amorphous In-Ga-Zn oxide (In:Ga:Zn = 2:1:3), nearest metal to an H on metal at an O vacancy holding one H (charge +1) | HSE06 ΔSCF on r2SCAN geometries (remark: not checked against measurements; a learned potential made the glass; without the cell's charged background, about 0.2 eV higher per unit of positive charge) | mean Ga 2p core-level binding-energy shift over 4 Ga sites (relative to the Ga mean in the defect-free film): 0.23 eV | min. ΔBE(Ga 2p) (4 Ga sites, vs. mean Ga BE of the defect-free film): 0.07 eV | maximum ΔE<sub>B</sub>(Ga 2p) over 4 Ga-occupied sites, referenced to the mean for Ga in the defect-free film: 0.37 eV
antipolar Pbca phase of ZrO<sub>2</sub> with Y substituted on 12.5% of the cation sites and 3.12% of the O sites vacant for charge compensation, clamped to the polar phase's (111) plane at -2% biaxial strain, in its own lowest orientation, one quasi-random Zr28Y4O62 cell | DFT (r2SCAN) (remark: not checked against measurements) | theoretical band gap E<sub>g</sub> (counting any defect levels): 4.24 eV
amorphous In-Zn oxide (In:Zn = 1:2), In atom (bonded to 5 O; 3.41 Å from the defect) at interstitial H (charge -1; as H on metal; nearest metals Zn at 1.6 Å, In at 1.8 Å, Zn at 2.3 Å, Zn at 3.3 Å and In at 3.4 Å) | LAK on r2SCAN geometries (remark: such values missed their lab check, which had only other elements; a learned potential made the glass; usually not the lowest form at this charge; the sign means little, as η is near 1) | ¹¹⁵In NMR quadrupolar coupling parameter C_Q: -219 MHz
a-GaZnO (Ga:Zn = 1:5), Zn atom (bonded to 4 O at 1.96 to 2.05 Å), defect-free, quenched sample 5 | LAK on r2SCAN geometries (remark: such values missed their lab check; a learned potential made the glass) | nuclear quadrupole coupling constant C_Q of ⁶⁷Zn: 19.4 MHz
intermediate of the gas-phase ligand exchange AlH(CH3CH(CH3)O)(CH3) + AlH3 → AlH2(CH3CH(CH3)O) + AlH2(CH3), singlet, with both the old and the new bonds | ωB97X-D3(BJ) | Al–C separation for the bond created by the reaction: 2.11 angstrom | bond order (Mayer) of the Al–C bond formed on going from reactants to products: 0.63
Al(111) clean surface, reaction F* + BF2* → BF3 (ligand's removal by a reducing agent's fragment; following BF3 → BF2* + F*; the grafted B is bonded to one Al of the surface), 1.10 nm² cell | transition-state theory on RPBE//r2SCAN+rVV10 (remark: not checked against measurements) | log10 of the rate constant in s⁻¹ at 100 °C: 10.8 | log10 of the rate constant in s⁻¹ at 200 °C: 11.0 | log10 of the rate constant in s⁻¹ at 300 °C: 11.2 | log10 of the rate constant in s⁻¹ at 400 °C: 11.3
Si (Fd-3m), cleavage fracture on a (100) plane decorated with Sb_Si substitutional defects, 1.69 Sb per nm² or 1 per 4 primitive cells of the plane, neutral cell, cut between atomic planes 1.36 Å apart, with Sb on the relaxed surface after cleaving | DFT (r2SCAN) | Bader charge on Sb: -0.01 e | nearest Sb–Si separation: 2.607 angstrom | vertical position of Sb with respect to the outermost host atom (positive outward): 0.32 angstrom | Sb magnetic moment: 0.01 Bohr magnetons
RhSi (Pnma), freestanding 1.28-nm-thick (001)-oriented thin film, 16 atomic layers, both faces Si-terminated and cut 0.93 Å above the next Rh layer | DFT (r2SCAN) | g(E<sub>F</sub>), electronic density of states per atom at the Fermi level: 0.370 states/(eV atom)
the gas-phase protolysis TaH3Cp2 + PH3 → TaH3(PH2)Cp + CpH | PW6B95-D3(BJ)//ωB97X-D3(BJ) (remark: the same calculation in ωB97M-V missed its lab check on activation energies) | ΔH‡ (298 K, singlet path, vs. separated reactants): 229.1 kJ/mol
the reactant complex of the gas-phase abstraction CoCl2 + SiCl3 → CoCl + SiCl4, triplet | ωB97X-D3(BJ) | length of the Co–Cl bond that is cleaved in the reaction: 2.09 angstrom | Mayer bond order of the Co–Cl bond broken in the reaction: 1.00 | Si–Cl separation for the bond created by the reaction: 3.04 angstrom | bond order (Mayer) of the Si–Cl bond formed on going from reactants to products: 0.13
aqueous-phase scission of the cadmium–tellurium bond in Cd(OH)(H<sub>2</sub>O)<sub>2</sub>-TeH (a molecular model for CdTe) by H<sub>3</sub>PO<sub>4</sub>, 3 further explicit waters, etchant at 1 mol/L, a path on which the metal first binds the new group | r2SCAN-D4/SMD//B3LYP-D4 (remark: this method missed its lab check; a structure keeps a stray imaginary mode; includes the metal's uptake of water; the metal may hold too few waters) | Gibbs energy change ΔG for forming the prereaction complex from the separated reactants at 25 °C: -55.1 kJ/mol | ΔG of TS1 for Cd-O bond formation at 25 °C with respect to the separate reactants: -44.4 kJ/mol | relative free energy of the pre-cleavage intermediate carrying a new non-aqua ligand on the metal (25 °C, sum of isolated reactants set to zero): -66.4 kJ/mol | second-transition-state Gibbs free energy relative to the reactant asymptote, Cd-O forms and Cd-Te breaks, 25 °C: -7.1 kJ/mol | free energy of the product complex with respect to the isolated reactants at 25 °C: -11.3 kJ/mol
reaction Cu(CH3)* + H* → Cu* + CH4* on Al/Cu-terminated η2-CuAl(001) (axes b < c < a) | harmonic transition-state theory on RPBE//rev-vdW-DF2 | common logarithm of the rate constant of the back reaction in s⁻¹ per site, at 300 °C and unit coverages: 2.1
bare β-Si3N4(0001), Zr atom (bonded to 4 N, and to 3 N of the surface) of intact adsorbed Zr(NMe2)4, coverage 0.67 per nm² | PBEsol ΔSCF on r2SCAN+rVV10 geometries (remark: its lab check passed, but had no case like this; the surface is metastable, as it has a lower form; partly dissociated, with a bond stretched by over 18%; its calibration, in a metal, may not carry over; less sure for a transition metal in a compound) | Zr 3d5/2 BE (vs. E<sub>vac</sub> of the adsorbate-free surface, one-point calibration to experiment): 186.72 eV
amorphous InGaZnO<sub>4</sub> with 6.9 OH groups/nm², Sn atom (in C5H14NOSn; bonded to O, C and N, and to 2 O of the surface) of the adsorbed product of the step O-Sn(iPr)(NMe2)2* + H2O → O-Sn(iPr)(NMe2)(OH)* + HNMe2 (earlier: Sn(iPr)(NMe2)3 binds at O-H and loses NMe2 as HNMe2), coverage 0.86 per nm² | r2SCAN+rVV10 (remark: one small patch, and a learned potential made the glass; the surface is metastable, as it has a lower form; the product may have lower forms) | bond distance R(Sn–O): 2.02 angstrom | bond distance R(Sn–C): 2.16 angstrom | bond distance R(Sn–N): 2.23 angstrom | shortest Sn–O bond length to the surface: 2.08 angstrom | d<sub>max</sub>(Sn–O_surf): 2.09 angstrom | height along the surface normal, measured from the adsorbate-free slab's topmost heavy atom: 0.7 angstrom
pristine NiSi(010) in the Pnma setting with b as the smallest lattice parameter, Br atom (in Br3Ti; bonded to Ti, and to Si of the surface) of reacted TiBr4 (split into Br3Ti (on Ni and Si) and Br (on Si)), coverage 0.89 per nm² | r2SCAN+rVV10 (remark: the thin slab distorts; the surface is metastable, as it has a lower form; other products may be lower) | bond distance R(Br–Ti): 2.72 angstrom | Br(adsorbate)-Si(surface) bond distance: 2.46 angstrom | height along the surface normal, measured from the adsorbate-free slab's topmost heavy atom: 2.2 angstrom
reaction SiH3N(CH3)2* → N(CH3)2* + SiH3* on Si-terminated IrSi(011) (axes b < a < c) precovered with 7.6 Si per nm², 1.57 nm² cell | rev-vdW-DF2 (remark: this method missed its lab check on clean surfaces' barriers; the clean surface's value is doubtful) | change in apparent activation energy relative to the clean surface, both measured from the gas phase: 0.68 eV
wurtzite ZnO(10-10) bearing 11.9 F per nm² after fluorination, N atom (bonded to 2 C and Si) of intact adsorbed SiMe2(NMe2)2, coverage 0.75 per nm² | r2SCAN ΔSCF on r2SCAN+rVV10 geometries (remark: not checked against measurements; the surface is metastable, as it has a lower form; a bond of the surface opens) | N 1s binding energy shift relative to N bonded to 2 C and one Si in gas-phase SiMe2(NMe2)2: 1.52 eV | initial-state shift ΔE<sub>init</sub>(N 1s) relative to N bonded to 2 C and Si in a free SiMe2(NMe2)2 molecule: 2.69 eV | final-state contribution to the N 1s binding-energy shift relative to N bonded to 2 C and Si in gas-phase SiMe2(NMe2)2: -1.17 eV
Hf on Zn's site near the interface of amorphous HfO2 on amorphous InGaZn4O7, 7.0 Å into the amorphous InGaZn4O7 from interface 1, at a site bonded to 4 O, Fermi level at the VBM of amorphous InGaZn4O7, against hcp Hf and hcp Zn | HISS (remark: one site in one model; a hybrid's energy for a metal is a doubtful reference; not checked against measurements) | E<sub>f</sub> (q = +2): -11.47 eV
substrate-free (0001) slab of 6 cation planes cut from hexagonal La<sub>2</sub>O<sub>3</sub> (space group P-3m1), indexed on a 3.9 × 3.9 × 6.1 Å cell, 2×2 cell, bare, doped with 1 Hf for La and 1 N for O per 53 Å² cell, dopants in the second cation layer | r2SCAN on r2SCAN+rVV10 geometries (remark: not checked against measurements) | solution energy (taking up monoclinic HfO2 and NH3 and giving off hexagonal La2O3 and H2O): 3.452 eV per Hf | doping-induced change in the vacuum level difference (dopant-side surface minus opposite surface): 0.15 eV
wurtzite GaN (P63mc), Li on Ga's site next to Mn on Ga's site, in its lowest form at each charge | hybrid DFT (HSE06) (remark: not checked against measurements) | lowest principal elastic dipole moment at charge 0 (positive sign: defect expands the lattice): -2.9 eV | intermediate principal elastic dipole component, charge 0 (sign convention: positive = expansive): -1.2 eV | highest principal component of the elastic dipole tensor, P<sub>max</sub> (charge state 0, positive for expansion of the host): 0.2 eV
ZrO<sub>2</sub>, polar orthorhombic Pca21 structure, O sublattice 1.56% vacant with no charge compensation, (111) film at -2% biaxial strain, Zr32O63 cell, uniform polarization reversal with oxygen crossing the cation planes, through Pbcm | DFT (PBEsol) (remark: not checked against measurements) | polarization switching barrier: 107.8 meV per formula unit | E<sub>reversed</sub> − E<sub>initial</sub> (dopants fixed in place): 0.2 meV per formula unit | P<sub>sp</sub> (half the switching charge along c): 62.9 μC/cm²
ZrSiO<sub>4</sub> (I4<sub>1</sub>/amd), Mn at an interstitial site | r2SCAN with HSE06 band edges (remark: a lower state may be missing) | zero-phonon line energy E<sub>ZPL</sub> for capture of a hole by the defect with charge +1: 3.96 eV | Franck-Condon shift d<sub>FC</sub> for capture of a hole by a center of charge +1: 0.84 eV | mean phonon energy of the q → q + 1 hole-capture transition with q = +1: 73 meV | Huang–Rhys factor S (lower bound, hole capture, q = +1): 11.6 | ΔE<sub>b</sub> (classical, nonradiative hole capture, q = +1): 2.88 eV | emission linewidth at room temperature for hole capture by the +1 charge state: 0.62 eV
clean (111) surface of Cu<sub>2</sub>O following HBr adsorption to a coverage of 2.4 molecules/nm², 1.24 nm² cell | rev-vdW-DF2//r2SCAN+rVV10 (remark: a rebuilt layer, which a real surface needn't reach) | vacuum-level shift ΔE<sub>vac</sub> from the unmodified surface, with the slab-interior potential as reference: 0.32 eV
gaseous WF5(NH2), name: amidopentafluorotungsten | G0W0@ωB97X-D3(BJ)//ωB97X-D3(BJ) (remark: not checked against measurements) | binding energy of occupied level 7 counted down from the HOMO, degenerate levels counted once: 16.8 eV | binding energy of occupied level 8 counted down from the HOMO, degenerate levels counted once: 17.5 eV | binding energy of occupied level 9 counted down from the HOMO, degenerate levels counted once: 18.0 eV | binding energy of occupied level 10 counted down from the HOMO, degenerate levels counted once: 18.9 eV | binding energy of occupied level 11 counted down from the HOMO, degenerate levels counted once: 18.9 eV | binding energy of occupied level 12 counted down from the HOMO, degenerate levels counted once: 28.1 eV
4H-SiC (P6<sub>3</sub>mc), Al replacing Si next to Sc replacing Si, 4H polytype, charge -1, spin 1/2, on the hexagonal site of Si and the quasi-cubic site of Si, about Cs symmetry, nucleus: Si with 4 C at 1.85 to 1.91 Å, 3.36 Å from the atom with the most spin, mean of 2 alike | PBEsol on HSE06 geometries (remark: the isotropic part lacks core polarization) | isotropic hyperfine interaction with the ²⁹Si nucleus: 2.59 MHz | silicon-29 dipolar hyperfine coupling constant (A∥ − A<sub>iso</sub>)/2: -0.26 MHz
amorphous Ga2O3, O atom (neighbours Ga at 1.85 Å (which has 4 O), Ga at 1.94 Å (5 O), Ga at 2.05 Å (5 O); 2.5 Å from the defect) at an O vacancy (charge +2; the missing O was bonded to 3 Ga; nearest metals Ga at 2.2 Å, Ga at 2.5 Å, Ga at 2.5 Å, Ga at 3.0 Å and Ga at 3.6 Å), 1 eV broadening, energy scale calibrated to ZnO's measured peak | LAK with a full core hole on r2SCAN geometries (remark: such values missed their lab check; a learned potential made the glass) | onset energy of the oxygen K-edge NEXAFS spectrum at the 0.25 Mb level: 531.92 eV | normalized first moment of the O K-edge XAS spectrum over 528–548 eV: 538.49 eV | 1st peak energy in O K-XANES (of 3 peaks): 534.0 eV | energy of the 2nd of 3 maxima in the oxygen K-edge X-ray absorption spectrum: 538.8 eV | O K-edge absorption peak energy (3rd of 3 peaks): 541.4 eV
gas-phase ion-pair formation e⁻ + Cu(OH)(iPr-amd) → Cu(iPr-amd)⁺ + OH⁻ + e⁻, iPr-amd: N,N'-diisopropylacetamidinato | PBE0-D3(BJ)//ωB97X-D3(BJ) (remark: not checked against measurements) | thermodynamic threshold energy at 0 K: 8.25 eV
a-InZnO (In:Zn = 1:3), O atom (bonded to 1 In and 3 Zn; 2.79 Å from the defect) at an O vacancy holding one H (charge -1; as H on metal; the missing O was bonded to 2 In and 1 Zn; nearest metals Zn at 1.9 Å, In at 2.1 Å, In at 2.2 Å, Zn at 2.6 Å and Zn at 2.9 Å) | HSE06 on r2SCAN geometries (remark: such values missed their lab check; a learned potential made the glass; it may ionize in a larger cell; metals trap two of the electrons, and in HSE06 such forms are almost never as stable as charge +1) | nuclear quadrupole coupling constant C_Q of ¹⁷O: 3.08 MHz
amorphous Ta3N5, reaction Ta-N + NH3 → Ta-NH2 + H-N of one molecule with one Ta-N bond, at one 1.97 Å bond picked for a low transition state, with the attacked Ta bonded to 5 N, and the leaving N to 3 Ta at angles of 100° and 135° to the bond, at the transition state | r2SCAN+rVV10 (remark: a learned potential made the glass; other bonds change too; the attacked bond doesn't fully break) | imaginary normal-mode frequency with the remainder of the glass matrix immobilized: 716 cm⁻¹ | distance between the attacked Ta and the leaving N: 2.08 angstrom | r(Ta_attacked–N_molecule): 2.66 angstrom | distance between the N of the molecule and the transferred H: 1.38 angstrom | N···H distance (leaving atom to transferred atom): 1.16 angstrom
Si<sub>3</sub>Ge (space group P-4m2) in which Al replaces 0.521% of the Si atoms (1.9×10²⁰ cm⁻³), ordered alloy, periodic array of neutral dopants, site beside 2 Si and 2 Ge, at the undoped r2SCAN lattice, site symmetry mm2, no spin-orbit coupling | LAK on r2SCAN geometries (remark: the same calculation in HSE06 missed its lab check; another form is close in energy, and other methods may prefer it) | hole effective mass from the plasma frequency: 0.340 m_0 | Drude plasma frequency: 0.874 eV
MgO, Co replacing Mg, net spin 1 μB at charge +2 and 0 μB at charge +1 | hybrid DFT (HSE06) (remark: the spin is unsure; such values missed their lab check) | emission linewidth at 0 K for electron capture by the +2 charge state: 0.65 eV
bare InP(110), N atom (bonded to 3 H, and to In of the surface) of intact adsorbed NH3, coverage 0.68 per nm² | PBEsol ΔSCF on r2SCAN+rVV10 geometries (remark: not checked against measurements) | XPS chemical shift of N 1s vs. N bonded to 3 H in NH<sub>3</sub>(g): -0.49 eV